DFT results

Sc$_{6}$Sb$_{5}$As (space group C2/m, #12) / hybrid DFT (HSE06) / calculated energy band gap 0.00 eV
CsHg2UI6 (space group R-3) / r2SCAN+U shifted to the HSE06 gap / n$_{⊥c}$ (λ = 589 nm) 1.79 / c-axis refractive index at 589 nm 1.69
In$_{6}$PtGe$_{2}$ (space group P$\bar{6}$2m, #189) / DFT (r2SCAN) / optical dielectric constant (real part, 633 nm) -23 / imaginary part of the dielectric constant at a wavelength of 633 nm 31
MoMnTlF$_{6}$ (space group P$\bar{3}$1c, #163) / r2SCAN+U / energy above the convex hull 30 meV per atom / volumetric mass density 4.78 g/cm³ / spin-orbit-corrected formation energy per atom -2.622 eV per atom
Ca5Pd6Sn6 (space group Im-3m) / DFT (r2SCAN) / imaginary dielectric function ε$_{2}$ (interband only) at 0.5 eV 43 / imaginary dielectric function ε$_{2}$ (interband only) at 0.75 eV 13 / imaginary dielectric function ε$_{2}$ (interband only) at 1 eV 9.1 / imaginary dielectric function ε$_{2}$ (interband only) at 1.25 eV 8.8 / imaginary dielectric function ε$_{2}$ (interband only) at 1.5 eV 14 / imaginary dielectric function ε$_{2}$ (interband only) at 2 eV 20
FeSn2F6 (space group P-1) / r2SCAN+U+rVV10 / mean Bader basin volume V$_{Bader}$ of Fe 11.3 Å3 / mean Bader basin volume V$_{Bader}$ of Sn 19.4 Å3 / mean Bader basin volume V$_{Bader}$ of F 13.5 Å3
MnAg2Au (space group I4/mmm) / DFT (r2SCAN) / formation enthalpy -0.10 eV per atom
TlNa$_{6}$Cl$_{8}$ (space group Fm$\bar{3}$m, #225) / hybrid DFT (HSE06) / calculated direct gap E$_{g}$^dir 1.02 eV / calculated electronic band gap E$_{g}$ with SOC included 0.70 eV
Cs2PbFeBr6 (space group Immm) / hybrid DFT (HSE06) / calculated direct gap E$_{g}$^dir 3.35 eV / calculated electronic band gap E$_{g}$ with SOC included 3.05 eV
Al$_{3}$Pd$_{4}$Ca (space group R$\bar{3}$m, #166) / DFT (r2SCAN) / optical dielectric constant (real part, 633 nm) -8.2 / imaginary part of the dielectric constant at a wavelength of 633 nm 11
TiScC$_{2}$ (space group P6$_{3}$/mmc, #194) / DFT (r2SCAN) / color coordinate L* 70 / CIELAB red-green coordinate a* -2 / CIE 1976 b* coordinate 10 / CIE 1976 a,b chroma 10
monoclinic Br2HgV (space group P2/c) / r2SCAN+U+rVV10 / mean Bader basin volume V$_{Bader}$ of Hg 38.5 Å3 / mean Bader basin volume V$_{Bader}$ of V 11.8 Å3 / mean Bader basin volume V$_{Bader}$ of Br 30.7 Å3
NpBr3·6H2O (space group P2/c) / r2SCAN+rVV10 / abs(m$_{spin}$) on Np (SOC) 3.39 Bohr magnetons
Ca$_{3}$BrCl$_{5}$ (space group Cmmm, #65) / hybrid DFT (HSE06) / calculated energy band gap 6.45 eV
YIrGa2 (space group Cmcm) / DFT (r2SCAN) / n(Y 4d) per atom summed over filled states 2.0 / DOS-weighted average of E − E$_{F}$ over occupied Y 4d states -2.73 eV / n(Ir 5d) per atom summed over filled states 8.1 / DOS-weighted average of E − E$_{F}$ over occupied Ir 5d states -2.67 eV / n(Ga 4s) per atom summed over filled states 1.1 / DOS-weighted average of E − E$_{F}$ over occupied Ga 4s states -6.82 eV
Al$_{11}$CuLa (space group C2/m, #12) / DFT (r2SCAN) / color coordinate L* 92 / CIELAB red-green coordinate a* 0.00 / CIE 1976 b* coordinate 2 / CIE 1976 a,b chroma 2